Computed values

At the r²SCAN+U level, the (100) surface of CuMnSbO6 [P42nm] (ending in 3 O over CuMnSb, pattern: 2 of 2 that end so) shows a magnetization integrated within the sphere around each topmost Cu atom of 0.04 μB and a magnetization integrated within the sphere around each topmost Mn atom of 2.60 μB. According to r²SCAN+U, a neutral O vacancy (VO) in orthorhombic gadolinium nickelate (lattice site 8d, (x, y, z) = (0.2, 0.55, 0.7), μ_O at the O-rich limit) has a formation energy E_f of 2.12 eV. At the r²SCAN with HSE06 band edges level, a Se vacancy (VSe) in ZnRh2Se4 [Fd-3m] shows an E(+2/+1) - E_VBM of 0.24 eV, an E_CBM - E(+2/+1) of 1.09 eV, an E(+1/0) - E_VBM of 0.54 eV, an E_CBM - E(+1/0) of 0.79 eV, an E(0/-1) - E_VBM of 1.07 eV and an E_CBM - E(0/-1) of 0.26 eV. At the DFT (r2SCAN) level, the Ba2MnZn2As2O2 (101) surface [I4/mmm] (terminated by a half layer of MnO, with As beneath) shows a WF of 2.79 eV. At the hybrid DFT (HSE06) level, interstitial H (H_i) in CuScHfS4 [Imma] shows an E(+1/0) - E_VBM of 0.90 eV and an E_CBM - E(+1/0) of 0.00 eV. According to hybrid DFT (HSE06), the Ti2Ni2GaSb (101) surface [I-42d] (terminated by a half layer of Ni, with TiSb, Ni and TiGa beneath, from the bulk band edges) has an ionisation energy of 4.56 eV. At the r²SCAN with HSE06 band edges level, S substituting for F (SF) in Zr(PO4)F [C2/c] (remark: further charges may be stable) shows an emission FWHM at 300 K for electron capture in charge state 0 of 0.73 eV. According to r²SCAN with HSE06 band edges, N substituting for O (NO) in ordered Sr0.25Ca0.75HfO3 [Pm] (2c (0.69, 0.31, 0.66)) (remark: further charges may be stable) has an E(+3/+2) - E_VBM of 1.51 eV, an E_CBM - E(+3/+2) of 4.56 eV, an E(+2/+1) - E_VBM of 1.52 eV, an E_CBM - E(+2/+1) of 4.55 eV, an E(+1/0) - E_VBM of 1.77 eV and an E_CBM - E(+1/0) of 4.29 eV.